{"compound": "lone Au ad-atom on Al(111)", "method": "RPBE", "remark": "the same calculation in r2SCAN+rVV10 missed its lab check on metal adatoms", "adatom binding energy relative to the free atom (negative = bound) [eV]": -2.879}
{"compound": "4H-SiC(0001), with one OH on each top Si atom", "system": "recoil ejection of OH from the surface, kick along the outward normal to the group OH as a whole, which has 1 O-Si bond to the surface and whose O lies 0.41 Å below the highest atom, 0.98 nm² cell at 0 K, one trajectory after a recoil of 6.957 eV", "method": "r2SCAN molecular dynamics", "out-of-plane translational kinetic energy of the OH group at time 6.34 fs [eV]": 5.21, "out-of-plane translational kinetic energy of the OH group at time 13.87 fs [eV]": 3.32, "out-of-plane translational kinetic energy of the OH group at time 22.73 fs [eV]": 2.12, "out-of-plane translational kinetic energy of the OH group at time 33.23 fs [eV]": 1.51, "out-of-plane translational kinetic energy of the OH group at time 46.73 fs [eV]": 1.14, "out-of-plane translational kinetic energy of the OH group at time 61.73 fs [eV]": 0.97}
{"compound": "aqueous cleavage of the In-O bond of In(OH)2(H2O)-OGa(OH)2(H2O) (a cluster model of an oxide of In, Ga, Zn or Sn, such as IGZO or ITO) by oxalic acid", "system": "3 further explicit waters, etchant at 1 mol/L, a path on which the metal first binds the new group", "method": "PBE0-D3(BJ)/SMD//B3LYP-D4", "remark": "this method missed its lab check; no saddle was found, so a constrained structure stands in for it; includes the metal's uptake of water; the metal may hold too few waters; forms with a further bridge, which can be much lower, were left out", "ΔG of TS2 vs. separated reactants (In–O formation, 25 °C) [kJ mol⁻¹]": -50.8}
{"compound": "amorphous InGaZnO4", "system": "O atom (bonded to 1 In, 1 Ga and 1 Zn; 2.73 Å from the defect) at an O vacancy holding two H (charge +2; as one H on metal and a hydroxyl; the missing O was bonded to 3 In and 1 Zn; nearest metals In at 1.8 Å, Zn at 2.0 Å, In at 2.4 Å, In at 2.6 Å and Ga at 3.5 Å)", "method": "r²SCAN", "remark": "such values missed their lab check; a learned potential made the glass; includes a lasting rearrangement of the glass", "¹⁷O NMR quadrupolar coupling parameter C_Q [MHz]": 4.40, "quadrupole asymmetry parameter η": 0.68}
{"compound": "Mo⁻ + OH channel in DEA to Mo(OH) in the gas phase", "method": "r2SCAN-D4//ωB97X-D3(BJ)", "remark": "not checked against measurements", "thermodynamic threshold energy at 0 K [eV]": 3.21}
{"compound": "adsorbate-free Ru(0001)", "system": "C atom (bonded to 2 C and N, and to Ru of the surface; C-C 1.42 to 1.44 Å, C-N 1.42 Å, C-surface Ru 2.35 Å) of intact adsorbed benzotriazole, coverage 0.99 per nm²", "method": "r2SCAN on r2SCAN+rVV10 geometries", "C Bader charge (ground state) [e]": 0.23, "C Bader charge (core-hole state, incl. hole charge) [e]": -0.84, "ΔN_Bader of the adsorbate (core-hole state minus ground state, overestimates charge transfer)": 0.94}
{"compound": "antipolar o-Hf0.5Zr0.5O2 (Pbca) with 12.5% Ga cation substitution compensated by 3.12% vacancies on the O sublattice", "system": "stress-free, one quasi-random Hf14Zr14Ga4O62 cell", "method": "LDA", "remark": "not checked against measurements", "short lattice constant of the pseudocubic cell [Å]": 4.954, "b_pc (a_pc ≤ b_pc ≤ c_pc) [Å]": 5.001, "longest pseudocubic lattice parameter [Å]": 5.150}
{"compound": "the gas-phase reaction WF6 + Si(OSiH3)3 → WF5 + SiF(OSiH3)3", "system": "second reactant: a molecular model of an E′ centre, which is a threefold Si with an unpaired electron; surface modeled: silica", "method": "CCSD(T)//ωB97X-D3(BJ)", "remark": "not checked against measurements; strong spin-orbit coupling is left out", "Δ_rH(298 K) [kJ mol⁻¹]": -193.4}
{"compound": "clean molybdenum (110) surface", "system": "reaction SiMe3(OMe) → C4H11OSi* + H* (by C-H scission; SiMe3(OMe) = methoxytrimethylsilane), 1.12 nm² cell, gas at 10 Pa", "method": "transition-state theory on optB88-vdW//r2SCAN+rVV10", "remark": "r2SCAN+rVV10 missed its lab check on sticking probabilities; assumes that the H is carried off; with estimated vibrations", "base-10 logarithm of the per-site net rate in s⁻¹ at 150 °C, assuming no competing reactions": 4.3, "base-10 logarithm of the per-site net rate in s⁻¹ at 250 °C, assuming no competing reactions": 3.8, "base-10 logarithm of the per-site net rate in s⁻¹ at 350 °C, assuming no competing reactions": 3.1, "base-10 logarithm of the per-site net rate in s⁻¹ at 450 °C, assuming no competing reactions": 2.6}
{"compound": "[NbO(O2)(OH)2(H2O)2]- (solvent: water)", "system": "pentagonal bipyramidal, singlet, ligand bound by 2 O; ligand, in any protonation state: peroxide", "method": "ωB97M-V/SMD//B3LYP-D4 with 12 explicit outer waters", "sum of IAO charges on the outer-shell water molecules [e]": -0.28}
{"compound": "amorphous InGaZnO_x (In/Ga/Zn molar ratio 5/1/6)", "system": "Ga atom (bonded to 4 O; 3.99 Å from the defect) at an O vacancy (charge +2; the missing O was bonded to 2 In and 2 Zn; nearest metals Zn at 1.9 Å, In at 2.2 Å, In at 2.3 Å, Zn at 2.6 Å and Ga at 3.2 Å)", "method": "r²SCAN", "remark": "not checked against measurements; a learned potential made the glass; without the cell's charged background, about 0.2 eV higher per unit of positive charge; with the core hole its sign may differ", "initial-state ΔBE(Ga 1s) vs. the Ga mean in the defect-free film [eV]": 0.15, "initial-state contribution to the Ga 1s binding energy shift, referenced to the same atom with no defect present [eV]": -0.05}
{"compound": "MFM capacitor at V = 0 (film: Pca21 Hf0.5Zr0.5O2 (001), both electrodes: Mo (110))", "system": "8 cation planes thick, ordered alloy, at +1% biaxial strain, bcc Mo strained to fit the film, abrupt single-domain model, polarization counted from cubic fluorite", "method": "r2SCAN+rVV10", "remark": "not checked against measurements", "minimum in-plane principal strain applied to the electrode to match the film (positive for tension) [%]": 1.7, "maximum principal strain of the electrode matched to the film (tensile positive) [%]": 3.6}
{"compound": "a single W adatom on bare MgO(100)", "method": "transition-state theory on PBEsol with r2SCAN+rVV10's prefactor", "remark": "the same calculation in r2SCAN+rVV10 missed its lab check on barriers; assumes that the spin changes freely along the path", "k_hop per path along the easiest direction (T = 25 °C) [s⁻¹]": 1.3e-06, "k_hop per path along the easiest direction (T = 100 °C) [s⁻¹]": 0.0069, "k_hop per path along the easiest direction (T = 250 °C) [s⁻¹]": 120, "k_hop per path along the easiest direction (T = 400 °C) [s⁻¹]": 27000}
{"compound": "gas-phase dissociative ionization e⁻ + ZrMeF3 → ZrMeF2 + F⁺ + 2 e⁻", "method": "PBE0-D3(BJ)//ωB97X-D3(BJ)", "remark": "not checked against measurements", "thermodynamic threshold energy at 0 K [eV]": 24.14}
{"compound": "reaction between HCl and Y(OH)2(OYCl2(H2O))(H2O) in water yielding YCl3(H2O) and Y(OH)3(H2O)", "system": "undissociated molecules at 1 mol/L in pure water, no explicit solvent", "method": "r2SCAN-D4/SMD//B3LYP-D4", "remark": "checked against only a few measurements", "Gibbs free energy of reaction at 25 °C [kJ mol⁻¹]": -18.1}
{"compound": "a-SiO2 surface with OH coverage of 4.1 nm⁻²", "system": "etch step (*O)SiF3 + HBr(g) → *OH + SiBrF3(g) (HBr breaking the last Si-O back bond; once the site has reacted with 2 HF), at the Si that starts bonded to F at 1.56, F at 1.57, F at 1.57 and O at 1.60 Å, whose 1.60 Å bond breaks, 1.45 nm² cell", "method": "r2SCAN+rVV10", "remark": "one patch of a glass that a learned potential made; one site of one small amorphous model; the surface is metastable, as it has a lower form; charges from the smooth valence density", "net atomic charge of the reacting Si in the TS from Bader analysis [e]": 3.23, "net atomic charge of the reacting O in the TS from Bader analysis [e]": -1.56, "net atomic charge of the reacting Br in the TS from Bader analysis [e]": -0.62, "net atomic charge of the reacting H in the TS from Bader analysis [e]": 0.64}
{"compound": "gas-phase dissociative ionization e⁻ + SiMe3(OCH2CF3) → SiMe3⁺ + OCH2CF3 + 2 e⁻", "method": "B2GP-PLYP-D3(BJ)//ωB97X-D3(BJ)", "remark": "not checked against measurements", "thermodynamic threshold energy at 0 K [eV]": 11.31}
{"compound": "Ba-substituted m-phase Hf0.5Zr0.5O2 (P21/c) with a Ba cation fraction of 3.12% and a compensating O-vacancy fraction of 1.56%", "system": "clamped to the polar phase's (111) plane at +2% biaxial strain, in its own lowest orientation, one quasi-random Zr16Hf15BaO63 cell", "method": "r2SCAN+rVV10", "remark": "not checked against measurements", "calculated E_g (counting any defect levels) [eV]": 4.30}
{"compound": "bixbyite indium oxide", "space_group": "Ia-3", "system": "substitutional Rh on the In site, S6-symmetric In site, neutral, 1e20 defects/cm³", "method": "r2SCAN + T-matrix and Boltzmann transport", "remark": "this method missed its lab check", "phonon thermal conductivity at room temperature with the defect's mass mismatch but unchanged force constants [W/(m·K)]": 13.4, "LTC at room temperature with the defect modelled solely by changes in interatomic force constants [W/(m·K)]": 13.0}
{"compound": "otherwise hydrogen-terminated Si(001) 2x1 surface", "system": "reaction SiH2CH3* → SiH* + CH4(g) (elimination from an adsorbed fragment; the group's CH3 leaves with one of its own H atoms) at the two atoms of one dimer (Si-SiH2CH3 and Si-H), 2.36 nm² cell", "method": "HSE06-D3(BJ)//r2SCAN+rVV10", "remark": "not checked against measurements", "activation energy [eV]": 2.80, "barrier for the back reaction of the adsorbed products [eV]": 1.19}
{"compound": "gaseous LuCl", "system": "name: lutetium monochloride", "method": "PBE0-D3(BJ)//ωB97X-D3(BJ)", "remark": "not checked against measurements; includes a large, rough spin-orbit shift", "vertical electron affinity EA_v [eV]": 0.42}
{"compound": "a free-standing (100) film of 6 cation layers cut from monoclinic (P21/c) Hf0.5Zr0.5O2", "system": "Hf and Zr in alternate planes, with 1 NH3 taken up on each face per 27 Å² cell", "method": "r2SCAN+rVV10", "remark": "not checked against measurements; sensitive to the arrangement of H", "vacuum-level difference ΔE_vac between the two sides (absolute value) [eV]": 0.00, "IP − IP_bare (each from the bulk valence band edge and averaged over both faces) [eV]": -2.01}
{"compound": "the aqueous cleavage of the Si-O bond of Si(OH)2-O in the ring Si(OH)2O(Si(OH)2O) (a cluster model of strained SiO2) by HF", "system": "3 further explicit waters, etchant at 1 mol/L, associative path", "method": "ωB97M-V/C-PCM//B3LYP-D4", "remark": "this method missed its lab check", "free energy of activation ΔG_act (25 °C, max. rise from reactants or any prior minimum) [kJ mol⁻¹]": 30.8, "log10 of the per-bond transition state theory rate in s⁻¹ at 25 °C in 1 M etchant": 7.4}
{"compound": "heavily hydrogen-doped In2O3 (Ia-3) with 4.17% oxygen-site substitution (1.9×10²¹ cm⁻³)", "system": "periodic array of neutral dopants, at the undoped r2SCAN lattice", "method": "r²SCAN", "remark": "not checked against measurements", "change in Fermi level penetration into the conduction band caused by the spin–orbit interaction (undoped host, rigid-band model, matched electron concentration) [eV]": -0.002}
{"compound": "polar dissociation of an isolated CrOBr2 molecule to CrOBr⁺ and Br⁻ by electron impact", "method": "PBE0-D3(BJ)//ωB97X-D3(BJ)", "remark": "not checked against measurements; a ground state's spin is unsure", "thermodynamic threshold energy at 0 K [eV]": 8.87}
{"compound": "N_O defect in a-In-Zn-O (In/Zn = 1/3)", "system": "at an O site originally bonded to Zn at 1.96 Å, Zn at 1.96 Å, Zn at 2.00 Å, Zn at 2.05 Å", "method": "r²SCAN", "remark": "a learned potential made the glass; not checked against measurements, and a related check on crystals missed; a single hole may be bound too weakly; one site in one model; the holes would rather be in the valence band", "U_eff [eV]": 0.78}
{"compound": "amorphous InGaZnO_x (In/Ga/Zn molar ratio 2/1/2)", "system": "O atom (bonded to 2 In, 1 Ga and 1 Zn; 3.57 Å from the defect) at interstitial H (charge +1; as a hydroxyl; nearest metals Zn at 2.4 Å, In at 2.5 Å, Ga at 2.5 Å, Ga at 2.5 Å and Zn at 2.6 Å)", "method": "r²SCAN", "remark": "not checked against measurements; a learned potential made the glass; without the cell's charged background, about 0.2 eV higher per unit of positive charge; with the core hole its sign may differ", "initial-state ΔBE(O 1s) vs. the O mean in the defect-free film [eV]": 0.32, "initial-state contribution to the O 1s binding energy shift, referenced to the same atom with no defect present [eV]": 0.07}
{"compound": "Te-doped GaAs (F-43m, 8.1×10²⁰ cm⁻³, 3.7% of As sites substituted)", "system": "periodic array of neutral dopants, at the undoped r2SCAN lattice, no spin-orbit coupling", "method": "TASK on r2SCAN geometries", "remark": "the same calculation in HSE06 missed its lab check; the sampled k-points may miss some valleys", "Fermi level position above the VBM [eV]": 2.224, "upward shift of the absorption onset energy [eV]": 0.751, "electron optical effective mass [m_e]": 0.214, "bare plasma energy [eV]": 2.29}
{"compound": "pair of neutral Ar and Te atoms in vacuum", "system": "lowest electronic state found, classical scattering by the repulsive part of the potential, by centre-of-mass energy", "method": "scalar-relativistic MP2", "remark": "not checked against measurements", "σ_m at 100 eV [Å²]": 4.78, "σ_m at 300 eV [Å²]": 2.83, "σ_m at 1000 eV [Å²]": 1.42, "σ_m at 3000 eV [Å²]": 0.690}
{"compound": "pair of neutral Ne and Xe atoms in vacuum", "system": "lowest electronic state found, head-on collision, by centre-of-mass energy", "method": "scalar-relativistic Hartree-Fock", "remark": "the same calculation in r2SCAN missed its lab check on noble gases' repulsion below 80 eV", "minimum internuclear distance at a collision energy of 1000 eV [Å]": 0.509, "minimum internuclear distance at a collision energy of 3000 eV [Å]": 0.3382}
{"compound": "single bromine atom substituted into the niobium lattice 2.2 Å beneath the (110) face", "method": "BEEF-vdW on rescaled rev-vdW-DF2 geometries", "remark": "the same calculation in rev-vdW-DF2 missed its lab check on pure metals", "E_f(Br_Nb) vs. HBr(g) − 0.5 H2(g) and solid Nb [eV]": 2.41, "segregation energy relative to the equivalent site 4.6 Å below the surface (negative if this site is favored) [eV]": 0.54}
{"compound": "MgNi6Ge6", "space_group": "P6/mmm", "system": "r2SCAN structure", "method": "LAK + Boltzmann transport with a constant mean free path", "remark": "the same calculation in r2SCAN missed its lab check; so anisotropic that a polycrystal's value can lie far from the mean", "295 K ordinary Hall coeff. (low field, B along a, − for electrons, + for holes) [×10⁻¹⁰ m³/C]": -1.35, "weak-field ordinary Hall constant at 295 K for a c-axis field (positive if hole-like) [×10⁻¹⁰ m³/C]": -4.88, "orientation-averaged normal Hall coefficient at 295 K (low field, negative for n-type conduction) [×10⁻¹⁰ m³/C]": -2.53}